Computed values

Compound; Space group; Functional; Result
Bi2InZn2; I4/mmm; PET-OMAD-S (machine-learned potential); "elastic tensor component C11 41.02 GPa; elastic tensor component C12 43.12 GPa; elastic tensor component C13 30.62 GPa; elastic tensor component C33 49.80 GPa; elastic tensor component C44 13.55 GPa"
CaO6Sb2; P4/mmm; DFT (r2SCAN); formation energy from the elements -2.0 eV atom⁻¹